Calculated properties

Task: estimate the r2SCAN result for a neutral Pt antisite on the Zr site in ZrPt6Al intermetallic (No. 123) (32-atom cell).
Answer: DOS within ~0.4 eV of E_F 0.650 states/eV per atom

Q: What does HSE06 give for a substitutional Ag impurity at the Ir site (next to 8 Cu, 2 Ir and 2 Pt) in Ir3PtCu4 intermetallic (No. 12) (16.7% Ag)?
A: The DOS within ~0.4 eV of E_F is 0.559 states/eV per atom.

Q: What does rVV10 give for a neutral Hf vacancy defect (next to 3 S and 3 Se) in Hf2TiSSe5 (No. 156) (36-atom cell) (remark: doubtful: the cells may differ in a second way, such as a distortion that only some of them made, so their differences needn't come from the stated change)?
A: The DOS within ~0.4 eV of E_F is 0.171 states/eV per atom.

Task: estimate the PBEsol result for a neutral H interstitial defect in Ge9C (No. 8) (30-atom cell).
Answer: DOS within ~0.4 eV of E_F 0.140 states/eV per atom

Q: What does r2SCAN give for a substitutional P impurity at the O site (site 1 of 2) in titanium oxide Ti2O3 (No. 71) (1 in 27)?
A: The DOS within ~0.4 eV of E_F is 0.541 states/eV per atom.

Q: What does HSE06 give for Sn2Si5C4Ge3 (No. 1)?
A: The DOS within ~0.4 eV of E_F is 0.089 states/eV per atom.

Q: What does vdW-DF2 give for a neutral Hf vacancy (14-fold site) in Hf6VSb2 (P31m) (27-atom cell)?
A: The DOS within ~0.4 eV of E_F is 0.810 states/eV per atom.

Q: What does r2SCAN give for a neutral Zr vacancy defect (next to 3 Se and 3 Te) in HfZr2Se3Te3 (No. 156) (36-atom cell)?
A: The DOS within ~0.4 eV of E_F is 0.215 states/eV per atom.